Calculated properties

| Compound | Space group | System | Method | Remark | Result |
|---|---|---|---|---|---|
| [ZnCl$_2$(H$_2$O)$_2$]⁰(aq) | - | tetrahedral, singlet | B3LYP-D4/C-PCM with no outer waters | - | O–H distance for the bond involving the most positive hydrogen atom 0.973 Å; ZPE correction 134.1 kJ/mol; co-ordination number of the zinc centre 4 |
| initially bare Al(110), after adsorbing 6.7 H per nm² | - | 0.90 nm² cell | r2SCAN+rVV10 | a rebuilt layer, which a real surface needn't reach | average Bader atomic charge before the modification, for lifted surface Al bonded to 5 of the added H -0.07 e; average Bader atomic charge after the modification, for lifted surface Al bonded to 5 of the added H 2.25 e; mean Al–Al back-bond length before modification (intact bonds, lifted surface Al bonded to 5 added H) 2.822 Å; Al–Al distance following modification, averaged over the intact back bonds of a lifted surface Al carrying 5 added H 2.985 Å |
| gas-phase dissociative ionization e⁻ + Nb(NtBu)(OH)3 → Nb(OH)3 + NtBu⁺ (rearranged) + 2 e⁻ | - | - | PBE0-D3(BJ)//ωB97X-D3(BJ) | not checked against measurements; a ground state's spin is unsure | thermochemical threshold at 0 K 11.65 eV |
| the reaction HN(CH3)2* → N(CH3)2* + H* on Si-terminated NbSi2(10-12) | - | - | harmonic transition-state theory on r2SCAN+rVV10//rev-vdW-DF2 | the same calculation in rev-vdW-DF2 missed its lab check on barriers | decadic logarithm of the forward rate coefficient in s⁻¹ at 200 °C 5.1; decadic logarithm of the forward rate coefficient in s⁻¹ at 300 °C 6.5; decadic logarithm of the forward rate coefficient in s⁻¹ at 400 °C 7.5; log₁₀(k_−1/s⁻¹), reverse step, per site with θ = 1 for each reacting adsorbate, T = 300 °C 0.3; log10 of the reaction probability per incident gas molecule at 300 °C -0.3 |
| Rh(001)/P4mm-BaTiO$_3$(001)/Rh(001) junction in short circuit | - | 16 cation planes thick, ending in TiO2 below and BaO above, fcc Rh strained to fit the film, abrupt single-domain model, polarized toward the top interface, reached by spontaneous reversal from the opposite polarity | LDA on r2SCAN+rVV10 geometries | not checked against measurements | internal electric field along the film normal (positive along the polarization) 0.8 MV/cm |
| amorphous Si$_3$N$_4$ with surface densities of 4.3 NH$_2$ and 4.3 NH per nm² | - | Mo(CO)6 adsorbed on a full inhibitor layer of trichloro(propyl)silane (bound by Si(nPr)Cl3 + H* → SiC3H7Cl2* + HCl; 2.6 per nm²), less one molecule per cell,, 1.16 nm² cell | r2SCAN+rVV10 | one patch of a glass that a learned potential made; the slab has a lower form | shortest distance from the molecule's C to an inhibitor's Cl 3.40 Å; Mo height of the precursor above the pristine layer's top heavy atom 2.1 Å; total Bader charge of the adsorbed molecule -0.03 e |
| dissociation of adsorbed CNH into adsorbed CN and H on the Al/Co-terminated CoAl(110) surface | - | - | harmonic transition-state theory on RPBE//rev-vdW-DF2 | - | decadic logarithm of the forward rate coefficient in s⁻¹ at 200 °C 8.1; decadic logarithm of the forward rate coefficient in s⁻¹ at 300 °C 9.0; decadic logarithm of the forward rate coefficient in s⁻¹ at 400 °C 9.6; log₁₀(k_−1/s⁻¹), reverse step, per site with θ = 1 for each reacting adsorbate, T = 300 °C 4.8 |
| one W atom replacing one Si atom 2.7 Å under the Si-terminated (011) face of IrSi | - | axes b < a < c | r2SCAN+rVV10 on rescaled rev-vdW-DF2 geometries | the same calculation in rev-vdW-DF2 missed its lab check on pure metals; a whole plane shifted sideways, so it may depend on the slab's size | substitution energy of W for Si relative to bulk W and bulk Si 2.09 eV |
| bare C54-TiSi2(001) | - | reaction MoO2Br2 → MoO2* + Br* + Br* (in which further bonds part too), 1.57 nm² cell | optB88-vdW//r2SCAN+rVV10 | not checked against measurements; other bonds change too; the slab has a lower form | energy of the adsorbed products relative to the separated reactants -6.08 eV |
| isolated neutral N–Na atom pair | - | lowest electronic state found, relative to the separate atoms | scalar-relativistic r2SCAN | not checked against measurements | V(r = 0.7 Å) 72.76 eV; V(r = 0.8 Å) 45.04 eV; V(r = 0.9 Å) 29.39 eV; V(r = 1 Å) 19.99 eV; V(r = 1.1 Å) 13.92 eV; V(r = 1.2 Å) 9.781 eV |
| L12 Al3Sc | Pm-3m | - | optB88-vdW//rev-vdW-DF2 | not checked against measurements | Gibbs energy of formation, harmonic approximation, 200 °C -0.458 eV/atom; Gibbs energy of formation, harmonic approximation, 300 °C -0.452 eV/atom; Gibbs energy of formation, harmonic approximation, 400 °C -0.446 eV/atom |
| 2H-phase WS$_2$ (P63/mmc) with 12.5% substitution of Nb for W (dopant density 2.3×10²¹ cm⁻³) | - | bulk layered crystal, periodic array of neutral dopants, at the undoped r2SCAN+rVV10 lattice, no spin-orbit coupling | HSE06 on r2SCAN+rVV10 geometries | not checked against measurements | M$_{rms}$·V$_{cell}$ for dopant scattering of holes (q = 1.14 Å⁻¹, states 0.96 eV from E$_v$) 81 eV Å³ |